First-principles data

Task: estimate the PET-MAD-S 1.6 (machine-learned potential) result for VMo$_3$N$_4$ [#10].
Answer: mean atomic volume 9.7 Å3/atom